amorphous AlOF (a-AlOF), reaction Al(NMe2)* + F* + HNMe2(g) → Al(NMe2)2* + HF(g) at a top Al atom (originally bonded to 4 F and 2 O), surface: rebuilt, cell area: 1.39 nm²; ωB97M-V//r2SCAN+rVV10 (remark: not checked against measurements; one site of one small amorphous model); reaction energy for uptake of the ligand: 0.80 eV
CuCl2 (001) surface, reaction Cu* + Cl* + Hacac(g) → Cu(acac)* + HCl(g) at a top Cu atom (originally bonded to 4 Cl), lateral cell area of 1.67 nm²; r2SCAN+rVV10 (remark: not checked against measurements; a lower magnetic state may exist); reaction energy for uptake of the ligand: 1.13 eV